* rhombohedral Sn4S2SeTe [R3m]: TASK (remark: doubtful: so small a gap may close between the k-points) theoretical band gap Eg 0.02 eV